Calculated properties

formula, space group, system, functional, remark, result
rock salt ZnO with Ce on 2.08% of the cation sites and compensating vacancies on 2.08% of the cation sites, -, "stress-free, one quasi-random Zn46CeO48 cell", r2SCAN+rVV10, the same calculation in HSE06 missed its lab check, computed E_g (counting any defect levels) 1.54 eV
the reaction IrF6* → IrF5* + F* on Al/Ir-terminated IrAl(110) precovered with 15.6 Ir per nm², -, 1.02 nm² cell, RPBE//rev-vdW-DF2, DFT didn't follow the whole path, "forward barrier E_a,fwd, referenced to the adsorbed reactant 0.94 eV; apparent activation energy relative to the gas-phase reactant -0.55 eV; ΔΔE_TS (covered − clean, each vs. gas phase) 2.04 eV"
ZrO2 (amorphous), -, "reaction Zr-O + H2S → Zr-SH + H-O of one molecule with one Zr-O bond, at one 2.04 Å bond picked as typical, with the attacked Zr bonded to 6 O, and the leaving O to 3 Zr at angles of 106° and 142° to the bond", transition-state theory on r2SCAN+rVV10, not checked against measurements; a learned potential made the glass; other bonds change too; the search is unsure in glasses with a metal; the attacked bond doesn't fully break; no tunnelling or back reaction, log10 of the first-order rate constant in s⁻¹ at 400 °C for a molecule adjacent to the bond 8.5; log10(r/s⁻¹) for the per-bond rate r at 400 °C and an equilibrium gas pressure of 1 bar -17.8; log10 of the first-order rate constant in s⁻¹ at 900 °C for a molecule adjacent to the bond 10.5; log10(r/s⁻¹) for the per-bond rate r at 900 °C and an equilibrium gas pressure of 1 bar -8.4
Al7BN8, "Cm, No. 8", "substitutional Co impurity at the Al site (Co_Al), an ordered alloy, on the 4b site with 4 N neighbours at a mean 1.90 Å", DFT-HSE06, less sure for a partly filled d or f shell; the host's gap may be too narrow; this method missed its lab check, (3+/2+) triple donor level above the valence band 0.46 eV; (3+/2+) triple donor level below the conduction band 4.59 eV; (2+/0) transition level above the valence band 1.01 eV; (2+/0) transition level below the conduction band 4.03 eV; (0/-) acceptor level above the valence band 1.94 eV; (0/-) acceptor level below the conduction band 3.10 eV
"Nb-doped β-Ga2O3 (C2/m, 1.67% of Ga sites substituted, 6.3×10²⁰ cm⁻³)", -, "periodic array of neutral dopants, site beside 6 O, at the undoped r2SCAN lattice, site symmetry m, no spin-orbit coupling", TASK on r2SCAN geometries, "the same calculation in HSE06 missed its lab check; dopant states pin the Fermi level, so the carrier count is an estimate", conductivity effective mass along a for the undoped host with rigid bands filled to the same electron concentration 0.376 m_e; electron optical effective mass along b from the rigid bands of the pristine host at equal carrier density 0.364 m_e; electron optical effective mass perpendicular to both a and b from the rigid bands of the pristine host at equal carrier density 0.355 m_e
SiH4* dissociation into SiH3* and H* on the Si-terminated (112) surface of tetragonal WSi2 with 6.4 preadsorbed Br atoms per nm², -, 1.24 nm² cell, harmonic transition-state theory on RPBE//rev-vdW-DF2, "the surface itself rearranges; the layer has a lower arrangement that the search missed; the reactant is unbound in this method, so this means little", "200 °C forward rate constant, log10(k/s⁻¹) -2.3; 300 °C forward rate constant, log10(k/s⁻¹) 0.0; 400 °C forward rate constant, log10(k/s⁻¹) 1.7"
rutile TiO2, -, "Al–H defect pair (Al_Ti–H_i), charge +1, spin 1/2, about C1 symmetry, nucleus: O with 1 Al at 1.94 Å and 2 Ti at 2.14 to 2.16 Å, with the most spin", PBEsol on HSE06 geometries, -, isotropic hyperfine interaction with the oxygen-17 nucleus -22.1 MHz; A_dip(¹⁷O) (A∥ = A_iso + 2A_dip) -80.0 MHz; ¹⁷O quadrupolar coupling constant C_Q -7.12 MHz; site spin magnetisation (Voronoi-cell integration) 0.549 electrons
LiF (100), -, "ligand transfer F* + SiH4 → H* + SiH3F, which hands H to a top Li atom (originally bonded to 5 F), 1.18 nm² cell", r2SCAN+rVV10, not checked against measurements, "initial-state adsorption energy E_ads (negative values indicate binding) -0.23 eV; ΔE_rxn (separated reactants → separated products, lowest-energy surface configuration found) 1.51 eV"
amorphous 1:3:6 indium-gallium-zinc oxide, -, "Zn atom (bonded to 4 O; to 5 O without the defect; 3.43 Å from the defect) at an O vacancy (charge +2; the missing O was bonded to 1 Ga and 3 Zn; nearest metals Zn at 2.2 Å, Ga at 2.3 Å, Zn at 2.5 Å, Zn at 2.6 Å and Ga at 3.1 Å)", LAK on r2SCAN geometries, such values missed their lab check; a learned potential made the glass; includes a lasting rearrangement of the glass, ⁶⁷Zn quadrupole coupling constant (C_Q) 21.6 MHz
gas-phase dissociative ionization e⁻ + Mg(NH2)(NHtBu) → Mg(NHtBu)⁺ (rearranged) + NH2 + 2 e⁻, -, -, B2GP-PLYP-D3(BJ)//ωB97X-D3(BJ), not checked against measurements, thermochemical reaction threshold ΔE(0 K) 10.19 eV
AlN(10-10) with adsorbed OH (one per top Al) and H (one per top N), -, "reaction O-H* + WF6 → O-WF5* + HF (first ligand exchange), 0.93 nm² cell", r2SCAN+rVV10, -, q_Bader of the reacting H atom at the TS 0.71 e; q_Bader of the reacting W atom at the TS 3.43 e; q_Bader of the reacting F atom at the TS -0.79 e
Si(100)-(2×1) with the dangling bond of each dimer atom saturated by H, -, "band of the antisymmetric C-H stretch of CH3 bonded to C (the higher in wavenumber of 2 such; 4 modes per cell) at the reacting site after the step Si-H* + Ir(acac)3 → Si-Ir(acac)2* + Hacac, 1.2 nm² cell", r2SCAN+rVV10, not checked against measurements; the product may have lower forms, absolute IR intensity A per cell (E-field perpendicular to the surface) 2.9 km/mol